DFT results

Formula  Case  Theory  Remark  Reaction energy from isolated reactants to isolated products [eV]
an N dangling bond (backed by two Si) near the interface of Si2N2O on Si(001)  3.2 Å into the amorphous Si2N2O from interface 2, total charge 0, reaction: N• + H2 → N-H + H  HISS  one path at one site in one model; not checked against measurements  -0.69
a Ge dangling bond (backed by two Si and one Ge) near the interface of SiO2 on relaxed Si0.25Ge0.75(001)  0.9 Å into the Si0.25Ge0.75 from interface 1, total charge 0, reaction: Ge• + H2 → Ge-H + H  r2SCAN  one path at one site in one model; the same calculation in HSE06 missed its lab check  1.38